Simulation summary

hexagonal lithium peroxide (P63/mmc, hexagonal), Ta dopant on a Li site (Ta_Li) (site 2 of 2), on 1 of 16 sublattice sites by r²SCAN → maximum local spin moment 0.002 μ_B